Simulation summary

BEEF-vdW predicts that Sc3PtNi2(101) surface [P4/mmm] (12.0 Å slab) has a near-Fermi-level density of states (DOS, window half-width ≈ 0.2 eV) of 0.729 states/eV per atom.

r²SCAN gives a neutral O interstitial in CoPd6Zn [P4/mmm] (32-atom cell) a max. displacement of host atoms of 0.257 Å.

HISS gives Gd substituting for Y in YCu2O4 [I41/a] (1 in 4) a total spin moment m_s of the cell of 11 μB and a largest atomic spin magnetic moment of 6.955 μB.

vdW-DF2 predicts that Nb5Ag [P2/m] has a near-Fermi-level density of states (DOS, window half-width ≈ 0.4 eV) of 0.990 states/eV per atom.

PBEsol predicts that DyNiSb2(100) surface [P4/nmm] (4.3 Å slab) has a surface energy σ of 0.92 J/m².

r²SCAN gives a (001) film of Y3AlSe2 (about 13 Å thick (on the ordered crystal's own axes), with La for the outermost Y) a calculated VBM–CBM gap of 0.00 eV.

r2SCAN+rVV10 gives Sn_In in Ag9ZnIn2 [P4/mmm] (site fraction 1/4) a near-Fermi-level density of states (DOS, window half-width ≈ 0.4 eV) of 0.263 states/eV per atom.

HISS+SOC predicts that the (101) surface of NbNi4Al5 [P4/mmm] (8.4 Å film) has a work function Φ of 4.27 eV.

PBEsol predicts that Mo2Rh2Pt5 [C2/m] has a softest optical mode frequency at q = 0 (negative if unstable) of 95.81 1/cm.

r2SCAN+rVV10 gives Fe_Sb (site 2 of 3) in SbTe [P-3m1] (site fraction 1/24) (remark: doubtful) a ΔE_sub of 0.51 eV.

BEEF-vdW gives LaPt3Al2 [P6/mmm] a near-Fermi-level density of states (DOS, window half-width ≈ 0.4 eV) of 0.398 states/eV per atom.

r2SCAN+D3(BJ)-ATM gives Hf2Ti2VSe10 [C2/m] (remark: doubtful: it includes the strain energy of another functional's geometry) a ΔE_f of -1.29 eV atom⁻¹.

HSE06 gives Nb4AlSiC2(11-20) surface [P-6m2] (7.8 Å slab) a near-Fermi-level density of states (DOS, window half-width ≈ 0.2 eV) of 0.432 states/eV per atom.

PET-OMat-S (machine-learned potential) gives a neutral vanadium-on-Mo antisite defect in Ta2VMoC2 [P3m1] (vs. pure elements, 24 atoms/cell) an E_f of -0.29 eV.

rev-vdW-DF2 gives Cu_Mo in A15 Mo3Sn (site fraction 1/24) (remark: doubtful: it includes the strain energy of another functional's geometry) a ΔE_sub of 1.10 eV.

PBEsol gives Pb4Se3Te [Fmmm] an atomic volume of 29.7 Å³ per atom.

HSE06 gives a neutral Cd vacancy (site 5 of 7) in Cd7SnS2Se6 [P1] (32-atom cell) a calculated E_LUMO − E_HOMO of 0.000 eV.

r²SCAN gives As_Sb⁰ in In3As2Sb [P6_3mc] (36 atoms per supercell) a calculated E_LUMO − E_HOMO of 0.000 eV.

sX-LDA predicts that cubic TiC has a near-Fermi-level density of states (DOS, window half-width ≈ 0.4 eV) of 0.102 states/eV per atom.

HISS predicts that a two-dimensional crystal of ordered In0.25Ga0.75Se0.875S0.125 [Cm] (2-layer slab) has a calculated VBM–CBM gap of 2.72 eV.

r2SCAN+SOC predicts that Vac_C⁰ (site 3 of 3) in HfTi5C3N3 [P4mm] (vs. pure elements, 48 atoms/cell) has an E_f of 1.30 eV.

HSE06 gives BiSbAsP [P1] (remark: doubtful: it includes the strain energy of another functional's geometry) a ΔE_f of 0.06 eV atom⁻¹.

r2SCAN+rVV10 predicts that the (010) surface of Cu6Zn5Al [Cmmm] (12.6 Å film) has a surface energy σ of 1.62 J/m².

HSE06 predicts that As_Se (site 1 of 5) in ordered Mg0.4Cd0.6Se [Cm] (site fraction 1/15) (remark: doubtful: a hybrid seldom loses a moment, so this one has probably kept a false state from its start) has a calculated largest spacing between adjacent energy levels near the Fermi level of 1.638 eV, a calculated E_LUMO − E_HOMO of 0.000 eV, a total spin moment m_s of the cell of 0.000 μB and a largest atomic spin magnetic moment of 0.000 μB.

r2SCAN-L gives Vac_Ru⁰ (8-fold site) in TiTaRu2 [Cmmm] (24 atoms per supercell) a near-Fermi-level density of states (DOS, window half-width ≈ 0.4 eV) of 0.706 states/eV per atom.

PBEsol gives NaAcPo2(11-20) surface [R-3m] (4.8 Å slab) an EA of 2.91 eV.

SCAN+rVV10 predicts that Br substituting for S (3-fold site) in TlCuHfS3 [Cmcm] (1 in 18) has a calculated E_LUMO − E_HOMO of 0.000 eV.

HSE06 gives Ir2MnTe6(010) surface [C2/m] (5.9 Å slab) (remark: doubtful: it includes the strain energy of another functional's geometry) a surface energy σ of 0.77 J/m².

PET-MAD-S 1.6 (machine-learned potential) predicts that Tl2ZnF4(100) surface [I4/mmm] (6.2 Å slab) has a surface energy σ of 0.40 J/m².

MS0 gives Y3GaN [Cmcm] a near-Fermi-level density of states (DOS, window half-width ≈ 0.4 eV) of 0.643 states/eV per atom.

PET-OMAD-S (machine-learned potential) predicts that Y4CTe2(001) surface [C2/m] (14.6 Å slab) has a surface energy σ of 0.52 J/m².

MACE-MPA-0 (machine-learned potential) predicts that NaLiWO4 [R3] has a G_Hill of 7.80 GPa, a polycrystalline Young's modulus (Hill) of 21.70 GPa, a highest Γ-point phonon frequency of the simulation cell of 889.8 1/cm, a mixing energy relative to Li2WO4 and Na2WO4 in the R-3 structure of 3.660 meV per atom, a Poisson's ratio (Voigt–Reuss–Hill average) of 0.392 and a longitudinal wave velocity of the polycrystalline aggregate of 3.338 km/s.